DFT results

We ran WC on Nb3TiO8 (C222) and found that its E_f is -2.84 eV/atom.